crystal, space group, theory, remark, highest Γ-point phonon frequency [cm^-1]
Cs2AgPbF6, Fm-3m, DFT (r2SCAN), without LO-TO splitting, 314